First-principles data

Task: estimate the DFT (r2SCAN) result for the (11-20) surface of Co2Ag2Cu (R3m) (6.6 Å film).
Answer: mean nearest-neighbor separation 2.493 Å, height difference between the highest and lowest nuclei in the film 5.759 Å and shortest nearest-neighbor distance 2.286 Å

Q: What does hybrid DFT (HSE06) give for orthorhombic SnMgN₂?
A: The atomic volume is 13.8 Å³/atom.

Task: estimate the DFT-PBEsol result for the (11-20) surface of Co3PdNi (R3m) (7.6 Å film).
Answer: D(E) averaged from about 0.2 eV below to about 0.2 eV above EF 1.094 states/eV per atom, spin polarization near the Fermi level -71.73 % and maximum atom-resolved spin moment 1.975 Bohr magnetons

Task: estimate the DFT-PBEsol result for tetragonal Al₃IrFe₂ (P4/mmm).
Answer: theoretical E_gap 0.00 eV

Task: estimate the DFT (r2SCAN) result for the (100) surface of LaPdSn2 (Cmcm) (9.0 Å film).
Answer: mean nearest-neighbor separation 2.787 Å, height difference between the highest and lowest nuclei in the film 7.281 Å and shortest nearest-neighbor distance 2.590 Å

Task: estimate the hybrid DFT (HSE06) result for a neutral C vacancy defect (Vac_C) (next to 6 Nb) in rhombohedral Nb₂WTi₂C₅ (R3m) (40-atom cell, from the pure elements) (remark: doubtful: it includes the strain energy of another functional's geometry).
Answer: defect formation energy 0.17 eV

Q: What does hybrid DFT (HSE06) give for a (010)-oriented monoclinic Sn₂Ge₃Te₅ surface (Cm) (4.3 Å film) (remark: doubtful: it includes the strain energy of another functional's geometry)?
A: The surface energy γ is 0.15 J/m^2.

Q: What does DFT (r2SCAN) give for a (010)-oriented double perovskite CrCa₂SbO₆ surface (8.3 Å film)?
A: The surface energy γ is 1.59 J/m^2.

Q: What does DFT (r2SCAN) give for a (100)-oriented orthorhombic Mo₃W₂Ta₃ surface (Immm) (4.8 Å film)?
A: The mean nearest-neighbor separation is 2.577 Å, the height difference between the highest and lowest nuclei in the film is 2.972 Å and the shortest nearest-neighbor distance is 2.491 Å.

Task: estimate the DFT (r2SCAN) result for trigonal Pt₂ScLaGe₂ (P3̄m1).
Answer: theoretical E_gap 0.00 eV

Task: estimate the DFT-PBEsol result for a neutral Ti vacancy in BaAl2Ti2O8 (P-3) (26-atom cell, from the pure elements).
Answer: defect formation energy 16.23 eV

Task: estimate the HSE12s result for a (110)-oriented orthorhombic ZnTi₂O surface (Cmcm) (8.7 Å film).
Answer: theoretical E_gap 0.00 eV

Q: What does TM give for orthorhombic Mo₃Nb₂Si₁₀ (Fmmm)?
A: The theoretical E_gap is 0.00 eV.

Q: What does DFT (r2SCAN) give for a neutral Fe vacancy defect (Vac_Fe) in tetragonal NiRhFeMo (I4̄m2) (36-atom cell)?
A: The mean outward NN displacement Δr around the defect is -0.032 Å and the maximum host-atom displacement is 0.086 Å.

Task: estimate the DFT-PBEsol result for cubic Mn₅CuS₈ (F4̄3m).
Answer: D(E) averaged from about 0.4 eV below to about 0.4 eV above EF 0.669 states/eV per atom, spin polarization near the Fermi level -31.68 % and maximum atom-resolved spin moment 3.310 Bohr magnetons

Task: estimate the hybrid DFT (HSE06) result for monoclinic Zn₂HgSSe₂ (Cm).
Answer: theoretical E_gap 1.04 eV

Task: estimate the DFT (LDA) result for a (101̄0)-oriented trigonal CrKS₂ surface (P3̄m1) (12.4 Å film) (remark: doubtful: it includes the strain energy of another functional's geometry).
Answer: surface energy γ 0.58 J/m^2

Task: estimate the DFT-PBEsol result for a neutral Mo vacancy in MoRh2Cu (I4/mmm) (32-atom cell).
Answer: D(E) averaged from about 0.4 eV below to about 0.4 eV above EF 0.791 states/eV per atom

Q: What does PET-OMat-S (machine-learned potential) give for cubic InZnAgPd (F4̄3m)?
A: The E_f is -0.25 eV per atom.

Q: What does DFT (r2SCAN) give for trigonal NiRu (P3m1)?
A: The a-axis lattice constant is 2.637 Å and the lattice parameter c is 16.19 Å.

Task: estimate the PET-OMat-S (machine-learned potential) result for a (110)-oriented tetragonal ZnBa₂ surface (I4/mmm) (11.5 Å film).
Answer: surface energy γ 0.27 J/m^2

Task: estimate the MS0 result for a (100)-oriented orthorhombic Ag₃AsS₄ surface (Pmn2₁) (7.7 Å film).
Answer: theoretical E_gap 1.94 eV

Q: What does r2SCAN+rVV10 give for a substitutional Mn impurity at the Mg site (Mn_Mg) in orthorhombic VMgO₃ (Cmcm) (1 in 6)?
A: The substitution energy E_sub is 2.10 eV.

Task: estimate the DFT (r2SCAN) result for a neutral Ca vacancy defect (Vac_Ca) in cubic PtCaRa₂O₆ (Fm3̄m) (40-atom cell, from the pure elements).
Answer: defect formation energy 8.38 eV

Q: What does HSE12+SOC give for a (112̄0)-oriented rhombohedral GaIn₄As₃Sb₂ surface (R3m) (4.4 Å film)?
A: The CBM depth below vacuum is 3.37 eV.

Q: What does r2SCAN+D3(BJ) give for orthorhombic AlZn₂CaSi (Imm2)?
A: The D(E) averaged from about 0.2 eV below to about 0.2 eV above EF is 0.194 states/eV per atom.

Task: estimate the DFT (LDA) result for a (110)-oriented cubic GaZnRhIr surface (F4̄3m) (8.5 Å film) (remark: doubtful).
Answer: D(E) averaged from about 0.2 eV below to about 0.2 eV above EF 0.568 states/eV per atom

Q: What does TPSS give for a neutral Sn vacancy defect (Vac_Sn) in orthorhombic Sn₂CaO₅ (Cmcm) (48-atom cell)?
A: The total spin magnetic moment of the cell is 2 Bohr magnetons and the maximum atom-resolved spin moment is 0.732 Bohr magnetons.

Task: estimate the hybrid DFT (HSE06) result for a (112̄0)-oriented hexagonal AlInPt₂Mg₄ surface (P6̄m2) (11.2 Å film).
Answer: theoretical E_gap 0.00 eV

Q: What does AM05 give for a substitutional Ga impurity at the Nb site (Ga_Nb) in monoclinic NbInO₄ (1 in 4) (remark: doubtful: it includes the strain energy of another functional's geometry)?
A: The substitution energy E_sub is 7.25 eV.

Q: What does DFT (r2SCAN) give for monoclinic VTi₃Hf₂N₆ (Pm)?
A: The a-axis lattice constant is 4.356 Å, the cell length b is 4.352 Å and the lattice parameter c is 6.873 Å.

Q: What does HSE06+D3(BJ) give for a substitutional As impurity at the Te site (As_Te) (site 2 of 2) in trigonal Pt₂S₂SeTe (P3m1) (1 in 6) (remark: doubtful: it relaxed to a cell whose proportions differ from the given one's by over 8%)?
A: The substitution energy E_sub is -0.34 eV.